HSE06 predicts that a Cu_Au center in Ba5Au2Ga (Fmmm) (substitution level 1/8) (remark: doubtful: it includes the strain energy of another functional's geometry) has a ΔE_sub of 1.4 eV. LDA gives an Al_Ga center (site 3 of 4) in ordered In0.2Ga0.8N (Cm) (substitution level 1/12) (remark: doubtful: it includes the strain energy of another functional's geometry) a ΔE_sub of -1.9 eV. GGA-PBEsol gives Cd substituting for Tl (site 1 of 2) in KNaTl2Br4 (P2/m) (1 in 8) a ΔE_sub of 1.5 eV. LDA gives Sb substituting for S (site 3 of 3) in HfSn3S3Se5 (P3m1) (1 in 9) (remark: doubtful: it includes the strain energy of another functional's geometry) a ΔE_sub of 1.7 eV.